{"compound": "alpha-gallium(III) nitride", "system": "B–N complex (B_Ga–N_i), charge 0, spin 1/2, about Cs symmetry, nucleus: Ga with 4 N at 1.91 to 1.95 Å, 3.64 Å from the atom with the most spin, mean of 2 alike", "method": "r2SCAN on HSE06 geometries", "remark": "the isotropic part lacks core polarization; in a test radical the isotropic part was over 25% off the all-electron value", "isotropic ⁶⁹Ga hyperfine coupling a [MHz]": 14.0, "axial ⁶⁹Ga hyperfine coupling b (A∥ = a + 2b) [MHz]": 1.19}